With transition-state theory on PBEsol with r2SCAN+rVV10's prefactor, we obtain for a single W adatom on Ta(110) with Al in a quarter of its top layer (remark: not checked against measurements; the added element's arrangement is assumed) a rate per path of hopping in the easiest direction (25 °C) of 3.2e-13 s⁻¹, a rate per path of hopping in the easiest direction (100 °C) of 3.5e-08 s⁻¹, a rate per path of hopping in the easiest direction (250 °C) of 0.020 s⁻¹ and a rate per path of hopping in the easiest direction (400 °C) of 30 s⁻¹.

Calculations on the model's 39 O atoms bonded to three Hf in the amorphous HfO2 in a stack of amorphous HfO2 MIM capacitor with Ru(0001) electrodes with PBEsol on r2SCAN geometries (remark: atoms' shifts narrowly missed their lab check; one small model of the interface; the stack has a lower, rebuilt form; the shift's zero is unsure by a few tenths of an eV) yield a mean initial-state O 1s binding-energy shift (relative to the mean line 3 to 5.5 Å from the metal in the amorphous HfO2) of -0.08 eV, a lowest initial-state O 1s binding-energy shift (relative to the mean line 3 to 5.5 Å from the metal in the amorphous HfO2) of -0.59 eV and a highest initial-state O 1s binding-energy shift (relative to the mean line 3 to 5.5 Å from the metal in the amorphous HfO2) of 0.40 eV.

With r2SCAN-D4//ωB97X-D3(BJ), we obtain for the gas-phase dissociative ionization e⁻ + AlHMe2 → AlMe2⁺ + H + 2 e⁻ (remark: not checked against measurements) a thermochemical threshold energy at 0 K of 9.71 eV.

Calculations on a surface O atom (bonded to N of the adsorbate; 1.9 Å above the adsorbate-free surface's top heavy atom) beside reacted NF3 (split into NO (with O from the slab, with no bond to the surface) and 3 × F (on Ir)) on Ir(111)-(2×2)-O (θ = 1/4, fcc sites) (coverage 0.98 per nm²) with r2SCAN+rVV10 (remark: other products may be lower) yield a bond length O-N (to the adsorbate) of 1.10 Å.

With harmonic transition-state theory on rev-vdW-DF2, we obtain for H atom transfer from adsorbed CH3CH to the Al-terminated θ-CuAl2(001) surface, leaving CH3C* (remark: this method missed its lab check on barriers; the surface itself rearranges) a log10 of the forward rate constant in s⁻¹ (200 °C) of 0.9, a log10 of the forward rate constant in s⁻¹ (300 °C) of 3.1, a log10 of the forward rate constant in s⁻¹ (400 °C) of 4.7 and a log10 of the backward rate constant in s⁻¹ (300 °C, per site at unit coverages) of 5.3.

Calculations on a substitutional Bi impurity (BiC) in diamond (carbon) with DD-RSH-CAM (remark: not converged with the cell's size; this method missed its lab check on levels) yield an emission width at 300 K (hole capture at charge 0) of 0.48 eV.

With ωB97M-V without VV10//ωB97X-D3(BJ), we obtain for gaseous MoHCl3 (name: trichlorohydridomolybdenum) (remark: not checked against measurements) a mean static electronic polarizability of 12.8 Å³.

With PBE0-D3(BJ)//ωB97X-D3(BJ), we obtain for the gas-phase dissociative electron attachment e⁻ + SnH3(SMe) → SnH3⁻ + SMe (remark: not checked against measurements) a thermochemical threshold energy at 0 K of 1.02 eV.